r2SCAN on r2SCAN+rVV10 geometries gives an O atom (in CO2; bonded to C, and to Si of the surface) of reacted CO2 (turned into C2H3O2 (with CH3 from the slab, on Si)) on α-cristobalite SiO2(101) with 4.9 Si-CH3 per nm² (coverage 0.61 per nm²) (remark: other products may be lower) a ground-state partial charge on O from Bader analysis of -1.39 e, a QTAIM charge of O in the presence of the core hole, including the hole's charge of -0.80 e and an increase in the adsorbate's Bader electron population with the core hole (an overestimate of the charge transfer) of 0.38.
r2SCAN on r2SCAN+rVV10 geometries predicts that an unsupported ultrathin film of alpha-phase Al2O3 (corundum, R-3c) consisting of 6 cation layers parallel to (11-20) (indexed on a 4.8 × 4.8 × 13.0 Å cell, with 2 HF taken up on each face per 36 Å² cell) (remark: not checked against measurements) has a surface energy σ (mean of both faces, relative to the crystal and free HF at 0 K) of -0.07 J m⁻², an energy with respect to the bulk α phase (corundum, R-3c) and gas-phase HF at 0 K of -13.2 meV per cation and an integral adsorption energy per HF, starting from the uncovered film (negative for exothermic uptake) of -2.620 eV.
PBEsol on HSE06 geometries predicts that P replacing Si neighboring a H interstitial in 4H-silicon carbide (4H polytype, charge +1, spin 1/2, on the hexagonal site of Si, about C3v symmetry, nucleus: C with 1 H at 1.09 Å and 3 Si at 1.86 Å, 2.84 Å from the atom with the most spin) (remark: this charge is never the stable one) has a ¹³C Fermi contact term a of 21.6 MHz, a b(¹³C) (where A∥ = a + 2b) of 5.86 MHz and a site spin magnetisation (Voronoi-cell integration) of 0.041 electrons.
RPBE//rev-vdW-DF2 predicts that Al(iPr-amd)I adsorbed on Al/Ni-terminated NiAl(110) (iPr-amd: N,N'-diisopropylacetamidinate) (remark: the same calculation in rev-vdW-DF2 missed its lab check; a bond is so stretched that an adsorbate may be little more than its pieces; some starts fell apart, so it may be short-lived) has a formation energy referenced to solid Al and gas-phase CH4, NH3, HI and H2 of 6.04 eV.
PBEsol on rescaled r2SCAN geometries predicts that a free-standing 0.57 nm diameter [100] nanowire of Ag (Fm-3m) (6 atoms per repeat, 300 K, current along the wire) (remark: not checked against measurements; very sensitive to the Fermi level) has a ballistic Landauer conductance of 2.28 G₀, a Sharvin conductance per unit area of 0.717 ×10¹⁵ S/m², a ballistic conductance per unit area normalised by its bulk value of 0.824 and a (σ/τ)/(σ/τ)_bulk at equal constant τ of 0.647.
HSE06 on r2SCAN geometries gives an In atom (bonded to 4 O; to 5 O without the defect; 2.74 Å from the defect) at an O vacancy (charge 0; the missing O was bonded to 2 In, 1 Ga and 1 Zn; nearest metals Ga at 1.4 Å, In at 2.0 Å, Zn at 2.5 Å, In at 2.7 Å and Zn at 3.2 Å) in amorphous-phase InGaZnO4 (remark: such values missed their lab check, which had only other elements; a learned potential made the glass) an indium-115 quadrupolar coupling C_Q of -134 MHz.
CCSD(T)-corrected RPA+rSE//r2SCAN+rVV10 predicts that NH3 adsorbed on Si(111), with one Cl on each top Si atom (coverage 0.87 per nm², intact) (remark: not checked against measurements) has a binding energy to the surface (negative if bound) of -0.12 eV.
rev-vdW-DF2 predicts that the reaction H2* + Cl* → HCl* + H* on Ir(111) precovered with 5.8 I per nm² (1.03 nm² cell) (remark: this method missed its lab check on clean surfaces' barriers; it binds differently on the clean surface; the clean surface's value is doubtful) has a ΔE_TS relative to the clean surface (gas-phase reference for both) of 0.44 eV.